compound & space group & functional & calculated band gap [eV] \\
\hline
CsNbI3 & P63/mmc & r²SCAN+rVV10 & 1.45 \\